Simulation summary

C16H17NO4 in P21
functional: r2SCAN+rVV10
occupation n_2p per C atom: 2.8
occupied C 2p band center relative to the valence band maximum: -4.56 eV
occupation n_1s per H atom: 0.7
occupied H 1s band center relative to the valence band maximum: -5.22 eV
occupation n_2p per O atom: 4.6
occupied O 2p band center relative to the valence band maximum: -3.47 eV

CsRb2PuBr6 in P21/c
functional: r2SCAN+U
occupation n_5p per Cs atom: 6.0
occupied Cs 5p band center relative to the valence band maximum: -7.58 eV
occupation n_4p per Rb atom: 6.0
occupied Rb 4p band center relative to the valence band maximum: -10.16 eV
occupation n_6d per Pu atom: 1.9
occupation n_5f per Pu atom: 5.2

CsPb2TiCl8 in P-1
functional: r2SCAN+U+rVV10
occupation n_5p per Cs atom: 6.0
occupied Cs 5p band center relative to the valence band maximum: -7.38 eV
occupation n_6s per Pb atom: 2.0
occupied Pb 6s band center relative to the valence band maximum: -7.08 eV
occupation n_6p per Pb atom: 1.2
occupation n_3d per Ti atom: 2.4

Y2Ta4Al3N3 in C2/c
functional: r2SCAN
occupation n_4d per Y atom: 2.1
centre of gravity of the occupied Y 4d states with respect to the Fermi energy: -2.75 eV
occupation n_5d per Ta atom: 3.7
centre of gravity of the occupied Ta 5d states with respect to the Fermi energy: -3.23 eV
occupation n_3p per Al atom: 2.4
centre of gravity of the occupied Al 3p states with respect to the Fermi energy: -3.26 eV